Ga₅P₂As₂Sb(100) (C2), t_film = 13.4 Å by TM -> E_vac − E_CBM 3.75 eV